DFT results

Mg4STe3 (space group Amm2) | GGA-PBEsol | lowest optical phonon at the zone centre (negative if imaginary) 37.09 cm⁻¹ | mean electronic relative permittivity 5.384 | long-wavelength refractive index (mean over directions) 2.320
Zr2ZnAl3 (space group R-3m) | DFT-LDA | density of states within about 0.2 eV of the Fermi level 0.533 states/eV per atom
Sc2AsPO6 (space group R3m) | DFT-LDA | mean electronic relative permittivity 4.046 | long-wavelength refractive index (mean over directions) 2.011 | birefringence (extraordinary less ordinary index) -0.143
YSc2In2N5 (space group C2/m) | r²SCAN | bulk modulus 188 GPa